We ran PBEsol on HfTiN (P4/nmm, No. 129) and found that its bulk elastic modulus is 200 GPa.

When BaAuPdGe2 (I-4m2) is calculated with rSCAN (remark: doubtful: it includes the strain energy of another functional's geometry), the E_form is -0.6 eV per atom.

We ran CHGNet 0.3.0 (machine-learned potential) on Mg3ZnN2O (P4/mmm, No. 123) and found that its atomic volume is 11 Å³/atom.

We ran PBEsol on AgSbO (Pnma, No. 62) (remark: without LO-TO splitting) and found that its ω_max(Γ) is 585 cm-1.